formula	system	functional	remark	Bader charge of the Fe atom [e]	total Bader charge of the ligands [e]	outward displacement of the Fe atom [Å]	length of the Fe atom's shortest bond to the surface [Å]	number of the Fe atom's remaining bonds to the surface
FeF3(01-12) (5-fold-coordinated site)	top Fe atom (originally bonded to 5 F) carrying 3 acac (the surface has 3 F fewer), periodic surface cell, 1.33 nm² in area	r²SCAN+rVV10	a state may be metastable; crowded by its periodic images	2.02	-1.49	0.51	1.89	3